Computed values

| Compound | Case | Theory | Remark | Bader charge on C in the ground state [e] | C Bader charge (core-hole state, incl. hole charge) [e] | Number of electrons gained by the adsorbate on core-hole formation from Bader analysis, which overestimates the charge transfer | max–min spread in initial-state C 1s chemical shifts among like atoms [eV] |
|---|---|---|---|---|---|---|---|
| (101)-oriented α-cristobalite SiO₂ with a single-silanol surface concentration of 4.9 × 10¹⁴ cm⁻² | C atom (in C12H30HfN3; bonded to 2 H, N and C; one of 6 alike) of the adsorbed product of the step O-H* + Hf(NEt2)4 → O-Hf(NEt2)3* + HNEt2, θ = 0.61 nm⁻² | r2SCAN on r2SCAN+rVV10 geometries | the product may have lower forms | 0.36 | -0.76 | 0.08 | 0.27 |